ωB97X-D3(BJ) gives the homogeneous gas-phase silylation step Al(C2H5)3 + Si2H6 → Al(C2H5)2(SiH3) + SiH3CH2CH3 a ΔS_rxn at 298 K and 1 bar of 22.8 J/(mol K) and a ΔZPVE from reactants to products of 3.0 kJ mol⁻¹.

ωB97X-D3(BJ) predicts that gas-phase ligand exchange between MoF5 and Al(CH3)3 to form Mo(CH3)F4 and Al(CH3)2F has a ΔS_rxn at 298 K and 1 bar of 8.1 J/(mol K) and a ΔZPVE from reactants to products of 3.2 kJ mol⁻¹.

ωB97X-D3(BJ) gives the gas-phase ligand exchange HfCl4 + SiH2Cl2 → HfHCl3 + SiHCl3 a ΔS_rxn at 298 K and 1 bar of 8.8 J/(mol K) and a ΔZPVE from reactants to products of -3.5 kJ mol⁻¹.

ωB97X-D3(BJ) predicts that the gas-phase abstraction Mo((CH3)3CN)2(N(CH3)2)2 + H → Mo(CH3C(CH2)(CH3)N)((CH3)3CN)(N(CH3)2)2 + H2 (remark: a species has a lower, rearranged form) has a ΔS_rxn at 298 K and 1 bar of 30.0 J/(mol K) and a ΔZPVE from reactants to products of -12.0 kJ mol⁻¹.

ωB97X-D3(BJ) gives the gas-phase reaction MoCl5 + Si(NH2)(OSiH3)3 → Mo(NH2)Cl4 + SiCl(OSiH3)3 (second reactant: a molecular model of an amino group on oxide; surface modeled: silicon oxynitride) a ΔS_rxn at 298 K and 1 bar of -0.5 J/(mol K) and a ΔZPVE from reactants to products of 1.8 kJ mol⁻¹.

ωB97X-D3(BJ) predicts that the gas-phase ligand exchange Pt(CH3)2(cod) + Si2H6 → PtH(CH3)(cod) + CH3SiH2SiH3 (cod: 1,5-cyclooctadiene) has a ΔS_rxn at 298 K and 1 bar of 27.0 J/(mol K) and a ΔZPVE from reactants to products of 1.6 kJ mol⁻¹.

ωB97X-D3(BJ) gives gas-phase ligand exchange between SiBr4 and Al(CH3)3 to form SiBr3CH3 and Al(CH3)2Br a ΔS_rxn at 298 K and 1 bar of 14.3 J/(mol K) and a ΔZPVE from reactants to products of 6.1 kJ mol⁻¹.

ωB97X-D3(BJ) predicts that the vapor-phase oxidative addition (OA) step Mo(CO)5 + SiH2Cl2 → Mo(SiH2Cl)Cl(CO)5 has a ΔS_rxn at 298 K and 1 bar of -163.1 J/(mol K) and a ΔZPVE from reactants to products of 3.5 kJ mol⁻¹.

ωB97X-D3(BJ) predicts that gas-phase ligand exchange between Si(CH3)4 and Si2H6 to form SiH(CH3)3 and CH3SiH2SiH3 has a ΔS_rxn at 298 K and 1 bar of 28.9 J/(mol K) and a ΔZPVE from reactants to products of 2.4 kJ mol⁻¹.

ωB97X-D3(BJ) gives the gas-phase reaction CH3C(O)OH + Si(O)(OSiH3)2 → Si(OH)(OSiH3)2(OC(O)(CH3)) (second reactant: a molecular model of a silanone, which is an Si=O; surface modeled: silica) a ΔS_rxn at 298 K and 1 bar of -174.7 J/(mol K) and a ΔZPVE from reactants to products of 5.7 kJ mol⁻¹.

ωB97X-D3(BJ) gives the gas-phase ligand exchange WOCl4 + Si2H6 → WH(O)Cl3 + SiH3SiH2Cl a ΔS_rxn at 298 K and 1 bar of 33.8 J/(mol K) and a ΔZPVE from reactants to products of 3.0 kJ mol⁻¹.

ωB97X-D3(BJ) gives the gas-phase oxidative addition RhH(CO)3 + SiH2Cl2 → RhH(SiH2Cl)Cl(CO)3 a ΔS_rxn at 298 K and 1 bar of -166.6 J/(mol K) and a ΔZPVE from reactants to products of 6.5 kJ mol⁻¹.

ωB97X-D3(BJ) predicts that the homogeneous gas reaction MoOCl3 + H2O → Mo(OH)2Cl3 (addition route) has a ΔS_rxn at 298 K and 1 bar of -158.3 J/(mol K) and a ΔZPVE from reactants to products of 7.5 kJ mol⁻¹.

ωB97X-D3(BJ) predicts that the vapor-phase oxidative addition (OA) step CuCl + SiH2Cl2 → Cu(SiH2Cl)Cl2 (remark: a species has a lower, rearranged form; a species is a high-lying triplet, not what would really form) has a ΔS_rxn at 298 K and 1 bar of -103.4 J/(mol K) and a ΔZPVE from reactants to products of -3.4 kJ mol⁻¹.

ωB97X-D3(BJ) gives the gas-phase ligand exchange Ir(hfac)(CO)2 + AlH3 → IrH(CO)2 + AlH2(hfac) (hfac: hexafluoroacetylacetonate) a ΔS_rxn at 298 K and 1 bar of 40.2 J/(mol K) and a ΔZPVE from reactants to products of 6.3 kJ mol⁻¹.

ωB97X-D3(BJ) gives the gas-phase protolysis HfCl4 + HI → HfCl3I + HCl a ΔS_rxn at 298 K and 1 bar of 7.2 J/(mol K) and a ΔZPVE from reactants to products of 2.2 kJ mol⁻¹.

ωB97X-D3(BJ) gives the gas-phase oxidative addition Ni(CO)3 + H2O → NiH(OH)(CO)3 a ΔS_rxn at 298 K and 1 bar of -124.8 J/(mol K) and a ΔZPVE from reactants to products of -0.9 kJ mol⁻¹.

ωB97X-D3(BJ) predicts that the gas-phase reaction RuO4 + Si(NH2)(OSiH3)3 → RuO3(NHSi(OSiH3)3)(OH) (second reactant: a molecular model of an amino group on oxide; surface modeled: silicon oxynitride) (remark: a species has a lower, rearranged form) has a ΔS_rxn at 298 K and 1 bar of -190.7 J/(mol K) and a ΔZPVE from reactants to products of 7.7 kJ mol⁻¹.

ωB97X-D3(BJ) gives the homogeneous gas-phase silylation step TaCl5 + SiH4 → Ta(SiH3)Cl4 + HCl a ΔS_rxn at 298 K and 1 bar of 18.9 J/(mol K) and a ΔZPVE from reactants to products of -2.3 kJ mol⁻¹.

ωB97X-D3(BJ) predicts that the gas-phase ligand exchange GeH4 + Zn(C2H5)2 → GeH3CH2CH3 + ZnH(C2H5) has a ΔS_rxn at 298 K and 1 bar of 15.4 J/(mol K) and a ΔZPVE from reactants to products of 1.6 kJ mol⁻¹.

ωB97X-D3(BJ) gives the homogeneous gas-phase protolytic reaction between InCl3 and HCOOH producing In(HCOO)Cl2 and HCl a ΔS_rxn at 298 K and 1 bar of -24.3 J/(mol K) and a ΔZPVE from reactants to products of -10.6 kJ mol⁻¹.

ωB97X-D3(BJ) gives the gas-phase reaction Si(CH3)3(NHSi(CH3)3) + SiH3NHSiH3 → Si(CH3)3(N(SiH3)2) + Si(CH3)3(NH2) (second reactant: a molecular model of an imide bridge; surface modeled: silicon nitride) a ΔS_rxn at 298 K and 1 bar of -1.7 J/(mol K) and a ΔZPVE from reactants to products of 1.6 kJ mol⁻¹.

ωB97X-D3(BJ) gives the gas-phase reaction WCl5 + SiH3NHSiH3 → W(N(SiH3)2)Cl4 + HCl (second reactant: a molecular model of an imide bridge; surface modeled: silicon nitride) a ΔS_rxn at 298 K and 1 bar of -42.8 J/(mol K) and a ΔZPVE from reactants to products of -7.3 kJ mol⁻¹.

ωB97X-D3(BJ) gives the gas-phase ligand exchange Ir(acac)(cod) + Si2H6 → IrH(cod) + CH3C(O)CHC(CH3)OSiH2SiH3 (acac: acetylacetonate, cod: 1,5-cyclooctadiene) a ΔS_rxn at 298 K and 1 bar of 42.5 J/(mol K) and a ΔZPVE from reactants to products of 0.3 kJ mol⁻¹.

ωB97X-D3(BJ) predicts that the vapor-phase oxidative addition (OA) step RhCl(PF3) + N2H4 → Rh(NH2)2Cl(PF3) (remark: the path may end in a higher isomer of the product) has a ΔS_rxn at 298 K and 1 bar of -185.5 J/(mol K) and a ΔZPVE from reactants to products of 4.0 kJ mol⁻¹.

ωB97X-D3(BJ) predicts that the homogeneous gas-phase silylation step WCl5 + SiHCl3 → W(SiCl3)Cl4 + HCl has a ΔS_rxn at 298 K and 1 bar of -19.6 J/(mol K) and a ΔZPVE from reactants to products of -5.4 kJ mol⁻¹.

ωB97X-D3(BJ) predicts that the gas-phase ligand exchange Cu(iPr-amd) + AlH(CH3)2 → CuH + Al(iPr-amd)(CH3)2 (iPr-amd: N,N'-diisopropylacetamidinate) has a ΔS_rxn at 298 K and 1 bar of -41.2 J/(mol K) and a ΔZPVE from reactants to products of 0.3 kJ mol⁻¹.

ωB97X-D3(BJ) gives the gas-phase protolysis Al(CH3)2Cl + N2H4 → Al(NH2NH)(CH3)Cl + CH4 a ΔS_rxn at 298 K and 1 bar of -35.4 J/(mol K) and a ΔZPVE from reactants to products of -0.7 kJ mol⁻¹.

ωB97X-D3(BJ) predicts that gas-phase ligand exchange between InCl3 and Zn(C2H5)2 to form In(C2H5)Cl2 and Zn(C2H5)Cl has a ΔS_rxn at 298 K and 1 bar of 9.8 J/(mol K) and a ΔZPVE from reactants to products of 2.4 kJ mol⁻¹.

ωB97X-D3(BJ) gives the homogeneous gas-phase silylation step AlH(CH3)2 + Si2H6 → AlH(SiH3)(CH3) + SiH3CH3 a ΔS_rxn at 298 K and 1 bar of 9.0 J/(mol K) and a ΔZPVE from reactants to products of 3.2 kJ mol⁻¹.

ωB97X-D3(BJ) gives the gas-phase reaction MoOF4 + Si(OH)(OSiH3)3 → Mo(OSi(OSiH3)3)(OH)F4 (second reactant: a molecular model of a lone silanol; surface modeled: silica) a ΔS_rxn at 298 K and 1 bar of -202.8 J/(mol K) and a ΔZPVE from reactants to products of 6.7 kJ mol⁻¹.

ωB97X-D3(BJ) gives the homogeneous gas-phase protolytic reaction between NbF5 and N2H4 producing Nb(NH2NH)F4 and HF a ΔS_rxn at 298 K and 1 bar of -25.2 J/(mol K) and a ΔZPVE from reactants to products of -5.9 kJ mol⁻¹.